1. Al-doped 3C-SiC (F-43m) with 3.7% of the C sites substituted (1.8×10²¹ cm⁻³), periodic neutral impurities, r2SCAN lattice of the undoped host: r2SCAN (remark: not checked against measurements) mean linear strain ε_lin if the fixed-cell constraint were released 1.119 %, Δa/a per unit doping concentration 6.24 Å3, calculated bandgap shift caused solely by the dopants' lattice strain 0.022 eV
2. bulk InAs (F-43m) in which Be substitutes for 6.25% of the In (N_Be = 1.1×10²¹ cm⁻³), periodic dopants (q = 0), undoped r2SCAN+rVV10 cell: r2SCAN (remark: not checked against measurements) mean linear strain ε_lin if the fixed-cell constraint were released -0.977 %, Δa/a per unit doping concentration -8.80 Å3, calculated bandgap shift caused solely by the dopants' lattice strain 0.161 eV
3. crystalline Si3Ge (P-4m2) with 7.5×10²⁰ cm⁻³ of As impurities at 2.08% Si-site occupancy, ordered alloy, periodic array of neutral dopants, site beside 2 Si and 2 Ge, at the undoped r2SCAN lattice, site symmetry mm2: r2SCAN (remark: not checked against measurements; another form is close in energy, and other methods may prefer it; rough, as the carriers share unlike valleys) mean linear strain ε_lin if the fixed-cell constraint were released 0.019 %, relative change in lattice parameter c on relaxing the cell 0.093 %, fractional change in lattice spacing normal to c if the supercell were relaxed -0.018 %, Δa/a per unit doping concentration 0.25 Å3, calculated bandgap shift caused solely by the dopants' lattice strain -0.004 eV
4. Sn-doped InGaZnO4 (R3m, 6.25% of In sites, 7.7×10²⁰ cm⁻³), Ga and Zn ordered into distinct layers, neutral dopants in a periodic supercell, r2SCAN lattice constants of the pristine crystal: r2SCAN (remark: not checked against measurements) mean linear strain ε_lin if the fixed-cell constraint were released 0.085 %, relative change in lattice parameter c on relaxing the cell 0.188 %, fractional change in lattice spacing normal to c if the supercell were relaxed 0.034 %, Δa/a per unit doping concentration 1.11 Å3, calculated bandgap shift caused solely by the dopants' lattice strain -0.012 eV